First-principles data

At the PBEsol ΔSCF on HSE06 geometries level, a Zr atom (bonded to 6 O at 2.05 to 2.22 Å and 1 Cl at 2.40 Å; bonded to the added Cl; 1.7 Å into the orthorhombic Hf0.5Zr0.5O2 from the interface) at an O vacancy with added Cl (charge +1; 0.6 Å into the orthorhombic Hf0.5Zr0.5O2 from the interface) in a stack of orthorhombic Hf₀.₅Zr₀.₅O₂(100)/amorphous SiO₂ stack (remark: atoms' shifts narrowly missed their lab check; one small model of the interface; the alloy is an ordered stand-in) shows a ΔBE (Zr 3d, same atom, with defect minus without) of 0.36 eV, a Zr 3d binding-energy shift excluding final-state screening, vs. the same atom with no defect of 0.45 eV and a contribution of final-state screening to the zirconium 3d XPS shift compared with the same atom without the defect of -0.09 eV.